Computed values

the aqueous cleavage of the Si-O bond of Si(CH3)3-OSi(OH)3 (a cluster model of a silylated oxide or low-k film) by HF2⁻, 3 further explicit waters, etchant at 1 mol/L, associative path | r2SCAN-D4/SMD//B3LYP-D4 (remark: this method missed its lab check; the change with temperature is unreliable) | log10 of the Eyring rate constant per bond (s⁻¹) at 80 °C and 1 M etchant -0.6
the aqueous cleavage of the Si-Si bond of Si(SiH3)2(OH)-SiH3 (a cluster model of silicon) by NH2O⁻, 3 further explicit waters, etchant at 1 mol/L, associative path | ωB97M-V/C-PCM//B3LYP-D4 (remark: this method missed its lab check; the change with temperature is unreliable) | log10 of the Eyring rate constant per bond (s⁻¹) at 80 °C and 1 M etchant 7.5
wet-etch step in which aqueous H3O⁺ hydrolyzes the Si-C bond of a Si(CH2SiH3)F2-CH2SiH3 cluster representing SiC or SiCO, explicit solvation by 3 extra waters, 1 molar etchant, direct channel, not via an adduct | PBE0-D3(BJ)/SMD//B3LYP-D4 (remark: this method missed its lab check; the change with temperature is unreliable; probably too high, as the hydronium must stay beside the bond) | log10 of the Eyring rate constant per bond (s⁻¹) at 80 °C and 1 M etchant -17.9 | log10 of the Eyring rate constant per bond (s⁻¹) at 160 °C and 1 M etchant -13.7
wet-etch step in which aqueous HF2⁻ breaks the Si-N bond of the SiCN cluster model Si(CH3)2(NH2)-NHSiH3, explicit solvation by 3 further H2O, 1 mol dm⁻³ etchant, by an associative mechanism | PBE0-D3(BJ)/SMD//B3LYP-D4 (remark: this method missed its lab check; the change with temperature is unreliable; probably overstates the barrier, as another protonated group would leave first; ωB97M-V's Si-N barriers are far below those from measured etch rates) | log10 of the Eyring rate constant per bond (s⁻¹) at 80 °C and 1 M etchant 1.5
Si–O bond cleavage in Si(OSiH3)F2-OSiH3 (a cluster model of SiO2) by aqueous F⁻ in the presence of NH4⁺, associative reaction path, 1 M etchant as a preformed complex, 3 added explicit waters | PBE0-D3(BJ)/SMD//B3LYP-D4 (remark: this method missed its lab check; the change with temperature is unreliable) | log10(k_Eyring/s⁻¹) per bond at 80 °C with 1 mol/L pre-associated etchant 3.6
the aqueous cleavage of the Si-N bond of Si(OH)3-NH2 (a cluster model of silicon nitride) by acetic acid, 3 further explicit waters, etchant at 1 mol/L, associative path | LC-ωPBE-D3(BJ)/SMD//B3LYP-D4 (remark: this method missed its lab check; the change with temperature is unreliable; ωB97M-V's Si-N barriers are far below those from measured etch rates) | log10 of the Eyring rate constant per bond (s⁻¹) at 80 °C and 1 M etchant 8.1
aqueous cleavage of the Si-Si bond of SiH(OH)-SiH2 in the ring SiH(OH)(SiH2)3 (a cluster model of amorphous silicon) by HF2⁻, explicit solvation by 3 further H2O, 1 mol dm⁻³ etchant, by an associative mechanism | LC-ωPBE-D3(BJ)/SMD//B3LYP-D4 (remark: this method missed its lab check; the change with temperature is unreliable) | log10 of the Eyring rate constant per bond (s⁻¹) at 80 °C and 1 M etchant 3.5
aqueous cleavage of the Si-O bond of Si(OH)3-OSiH3 (a cluster model of SiO2) by water (helped by acetic acid), explicit solvation by 3 further H2O, 1 mol dm⁻³ etchant, by an associative mechanism | ωB97M-V/C-PCM//B3LYP-D4 (remark: this method missed its lab check; the change with temperature is unreliable) | log10 of the Eyring rate constant per bond (s⁻¹) at 80 °C and 1 M etchant -2.1
etch reaction of Si(SiH3)(OH)2-SiH3 with HF + HCl (silicon cluster model, Si-Si bond breaking, aqueous), associative reaction path, 1 M etchant as a preformed complex, 3 added explicit waters | PBE0-D3(BJ)/SMD//B3LYP-D4 (remark: this method missed its lab check; the change with temperature is unreliable) | log10(k_Eyring/s⁻¹) per bond at 80 °C with 1 mol/L pre-associated etchant -2.3
Si-N bond-breaking reaction in wet etching of silicon nitride by aqueous HF plus H3O⁺ (cluster model Si(NH2)2(OH)-NHSiH3), associative reaction path, 1 M etchant as a preformed complex, 3 added explicit waters | r2SCAN-D4/SMD//B3LYP-D4 (remark: this method missed its lab check; the change with temperature is unreliable; probably overstates the barrier, as another protonated group would leave first; ωB97M-V's Si-N barriers are far below those from measured etch rates) | log10(k_Eyring/s⁻¹) per bond at 80 °C with 1 mol/L pre-associated etchant 8.3
cleavage of the Ge–H bond in the germanium cluster model Ge(GeH3)3–H by HF in aqueous solution, explicit solvation by 3 extra waters, 1 molar etchant, direct channel, not via an adduct | LC-ωPBE-D3(BJ)/SMD//B3LYP-D4 (remark: this method missed its lab check; the change with temperature is unreliable; ωB97M-V's barriers for Ge and SiGe are far above those from measured etch rates) | log10 of the Eyring rate constant per bond (s⁻¹) at 80 °C and 1 M etchant -10.7
Ge-Ge bond cleavage by aqueous HF in the GeH(GeH3)(SiH3)-GeH3 cluster model of SiGe, explicit solvation by 3 extra waters, 1 molar etchant, direct channel, not via an adduct | ωB97M-V/C-PCM//B3LYP-D4 (remark: this method missed its lab check; the change with temperature is unreliable; ωB97M-V's barriers for Ge and SiGe are far above those from measured etch rates) | log10 of the Eyring rate constant per bond (s⁻¹) at 80 °C and 1 M etchant -14.8
NH3-facilitated water attack on cluster-modeled SiO2 (Si(OSiH3)(OH)2-OSiH3) with Si-O bond rupture in an aqueous medium, explicit solvation by 3 further H2O, 1 mol dm⁻³ etchant, by an associative mechanism | r2SCAN-D4/SMD//B3LYP-D4 (remark: this method missed its lab check; the change with temperature is unreliable) | log10 of the Eyring rate constant per bond (s⁻¹) at 80 °C and 1 M etchant 2.5
the aqueous cleavage of the Si-N bond of Si(NH2)3-NH2 (a cluster model of silicon nitride) by H2SO4, 3 further explicit waters, etchant at 1 mol/L, its parts already together, associative path | PBE0-D3(BJ)/SMD//B3LYP-D4 (remark: this method missed its lab check; the change with temperature is unreliable; ωB97M-V's Si-N barriers are far below those from measured etch rates) | log10(k_Eyring/s⁻¹) per bond at 80 °C with 1 mol/L pre-associated etchant 6.9 | log10(k_Eyring/s⁻¹) per bond at 160 °C with 1 mol/L pre-associated etchant 8.3
the aqueous cleavage of the Si-C bond of Si(OH)3-CH2CH2SiH3 (a cluster model of SiC or SiCO) by acid hydrolysis with H3O⁺, 3 further explicit waters, etchant at 1 mol/L, dissociative path | PBE0-D3(BJ)/SMD//B3LYP-D4 (remark: this method missed its lab check; the change with temperature is unreliable; probably too high, as the hydronium must stay beside the bond) | log10 of the Eyring rate constant per bond (s⁻¹) at 80 °C and 1 M etchant -15.4 | log10 of the Eyring rate constant per bond (s⁻¹) at 160 °C and 1 M etchant -11.8
wet-etch step in which aqueous OH⁻ breaks the Si-Ge bond of the SiGe cluster model SiH2(OH)-Ge(GeH3)3, explicit solvation by 3 further H2O, 1 mol dm⁻³ etchant, by an associative mechanism | ωB97M-V/C-PCM//B3LYP-D4 (remark: this method missed its lab check; the change with temperature is unreliable; ωB97M-V's barriers for Ge and SiGe are far above those from measured etch rates) | log10 of the Eyring rate constant per bond (s⁻¹) at 80 °C and 1 M etchant 5.0
the aqueous oxidation of the Si-H bond of SiH(SiH3)2-H (a cluster model of silicon) by H2SO5, 3 further explicit waters, etchant at 1 mol/L, its parts already together, one-step oxidation | PBE0-D3(BJ)/SMD//B3LYP-D4 (remark: this method missed its lab check; the change with temperature is unreliable; B3LYP-D4 and ωB97M-V disagree, so the saddle may be misplaced) | log10(k_Eyring/s⁻¹) per bond at 80 °C with 1 mol/L pre-associated etchant -5.3 | log10(k_Eyring/s⁻¹) per bond at 130 °C with 1 mol/L pre-associated etchant -4.0
SiH3-SnH3 + CH3C(O)OOH reaction in water (Si-Sn bond oxidation, cluster model of SiGeSn), oxidation in a single elementary step, 1 molar etchant, 3 more waters included explicitly | LC-ωPBE-D3(BJ)/SMD//B3LYP-D4 (remark: this method missed its lab check; the change with temperature is unreliable) | log10 of the Eyring rate constant per bond (s⁻¹) at 80 °C and 1 M etchant -6.7
aqueous cleavage of the Si-O bond of SiH-O at a corner of the cage Si4O6, whose other corners bear H (a cluster model of hydrogen silsesquioxane) by HF, explicit solvation by 3 further H2O, 1 mol dm⁻³ etchant, by an associative mechanism | r2SCAN-D4/SMD//B3LYP-D4 (remark: this method missed its lab check; the change with temperature is unreliable) | log10 of the Eyring rate constant per bond (s⁻¹) at 80 °C and 1 M etchant 6.2
the aqueous cleavage of the Si-Si bond of Si(SiH3)2(OH)-SiH3 (a cluster model of silicon) by water, 1 further explicit water, in pure water, direct path with no adduct | PBE0-D3(BJ)/SMD//B3LYP-D4 (remark: this method missed its lab check; the change with temperature is unreliable) | per-bond log10 TST rate (rate in s⁻¹) in water alone at T = 80 °C -7.5 | per-bond log10 TST rate (rate in s⁻¹) in water alone at T = 160 °C -5.0
Ge–Si bond oxidation in Ge(SiH3)(OH)2-SiH3 (SiGe cluster model) by aqueous Br2, oxidation in a single elementary step, 1 molar etchant, 3 more waters included explicitly | PBE0-D3(BJ)/SMD//B3LYP-D4 (remark: this method missed its lab check; the change with temperature is unreliable; ωB97M-V's barriers for Ge and SiGe are far above those from measured etch rates) | log10 of the Eyring rate constant per bond (s⁻¹) at 80 °C and 1 M etchant 2.4
the aqueous oxidation of the Si-H bond of Si(SiH3)(CH3)(OH)-H (a cluster model of silicon with carbon) by H2O2, 3 further explicit waters, etchant at 1 mol/L, multistep oxidation | PBE0-D3(BJ)/SMD//B3LYP-D4 (remark: this method missed its lab check; the change with temperature is unreliable) | log10 of the Eyring rate constant per bond (s⁻¹) at 80 °C and 1 M etchant -4.3
the aqueous cleavage of the Ga-As bond of Ga(OH)2(H2O)-AsH2 (a cluster model of GaAs) by acid hydrolysis with H3O⁺, 6 further explicit waters, etchant at 1 mol/L, hydrolysis | ωB97M-V/C-PCM//B3LYP-D4 (remark: this method missed its lab check; the change with temperature is unreliable; the metal has fewer neighbors than in many solids, so may react far more easily than its film; the metal may hold too few waters; ωB97M-V's barriers on metals are below measured ones) | log10 of the Eyring rate constant per bond (s⁻¹) at 80 °C and 1 M etchant -2.1 | log10 of the Eyring rate constant per bond (s⁻¹) at 160 °C and 1 M etchant 0.5
aqueous Si(OH)2F-OSiH3 + F⁻ reaction (Si–O cleavage, SiO2 cluster model), explicit solvation by 3 further H2O, 1 mol dm⁻³ etchant, by an associative mechanism | PBE0-D3(BJ)/SMD//B3LYP-D4 (remark: this method missed its lab check; the change with temperature is unreliable) | log10 of the Eyring rate constant per bond (s⁻¹) at 80 °C and 1 M etchant 2.4
the aqueous cleavage of the Zr-O bond of Zr(OH)3-OZr(OH)3 (a cluster model of ZrO2) by H2O2 (keeping its O-O bond), 3 further explicit waters, etchant at 1 mol/L, a path on which the metal first binds the new group | LC-ωPBE-D3(BJ)/SMD//B3LYP-D4 (remark: this method missed its lab check; the change with temperature is unreliable; the metal has fewer neighbors than in many solids, so may react far more easily than its film; the metal may hold too few waters; ωB97M-V's barriers on metals are below measured ones; forms with a further bridge, which can be much lower, were left out) | log10 of the Eyring rate constant per bond (s⁻¹) at 80 °C and 1 M etchant 3.7
Ge–H oxidation reaction of GeH(GeH3)2-H (a model cluster for germanium) with the HO2⁻ ion in aqueous solution, 1 further explicit water, etchant at 1 mol/L, one-step oxidation | LC-ωPBE-D3(BJ)/SMD//B3LYP-D4 (remark: this method missed its lab check; the change with temperature is unreliable; with so few waters the separated reactants lie too high, so the etchant seems too reactive; ωB97M-V's barriers for Ge and SiGe are far above those from measured etch rates) | log10 of the Eyring rate constant per bond (s⁻¹) at 80 °C and 1 M etchant -10.7
Sn-O bond-breaking step in wet etching of a tin-oxo resist by aqueous HCl (cluster model Sn(OH)3-OSn(OH)2CH3), extra explicit H2O: 3, etchant: 1 mol/L, preassociated, pathway: metal binds incoming ligand first | LC-ωPBE-D3(BJ)/SMD//B3LYP-D4 (remark: this method missed its lab check; the change with temperature is unreliable; the metal has fewer neighbors than in many solids, so may react far more easily than its film; the metal may hold too few waters; ωB97M-V's barriers on metals are below measured ones; forms with a further bridge, which can be much lower, were left out) | log10(k_Eyring/s⁻¹) per bond at 80 °C with 1 mol/L pre-associated etchant 8.5
cleavage of the silicon–chlorine bond by aqueous F⁻ on a halogen-etched silicon surface modeled as a Si(SiH3)3–Cl cluster, explicit solvation by 2 further H2O, 1 mol dm⁻³ etchant, by an associative mechanism | PBE0-D3(BJ)/SMD//B3LYP-D4 (remark: this method missed its lab check; the change with temperature is unreliable; rough, as its top isn't a saddle) | log10 of the Eyring rate constant per bond (s⁻¹) at 80 °C and 1 M etchant 6.9
cleavage of the Si–C bond in SiF3-CH3, a molecular model of low-k organosilicate glass, by the OH⁻ ion in water, explicit solvation by 6 further H2O, 1 mol dm⁻³ etchant, by an associative mechanism | r2SCAN-D4/SMD//B3LYP-D4 (remark: this method missed its lab check; the change with temperature is unreliable) | log10 of the Eyring rate constant per bond (s⁻¹) at 80 °C and 1 M etchant -5.8
oxidation of the Si-Si bond in the silicon cluster model Si(SiH3)(OH)F-SiH3 by H2O2 in aqueous solution, 3 additional explicit water molecules, 1 M etchant, stepwise oxidation | LC-ωPBE-D3(BJ)/SMD//B3LYP-D4 (remark: this method missed its lab check; the change with temperature is unreliable) | log10 of the Eyring rate constant per bond (s⁻¹) at 80 °C and 1 M etchant -5.5
Si–Ge bond oxidation in Si(SiH3)2(OH)-GeH3 (SiGe cluster model) by aqueous H2O2, 3 additional explicit water molecules, 1 M etchant, stepwise oxidation | LC-ωPBE-D3(BJ)/SMD//B3LYP-D4 (remark: this method missed its lab check; the change with temperature is unreliable; ωB97M-V's barriers for Ge and SiGe are far above those from measured etch rates) | log10 of the Eyring rate constant per bond (s⁻¹) at 80 °C and 1 M etchant -5.0
Si–Ge bond oxidation in SiH(SiH3)2-GeH3 (SiGe cluster model) by aqueous H2O2, 3 additional explicit water molecules, 1 M etchant, stepwise oxidation | PBE0-D3(BJ)/SMD//B3LYP-D4 (remark: this method missed its lab check; the change with temperature is unreliable; ωB97M-V's barriers for Ge and SiGe are far above those from measured etch rates) | log10 of the Eyring rate constant per bond (s⁻¹) at 80 °C and 1 M etchant -7.0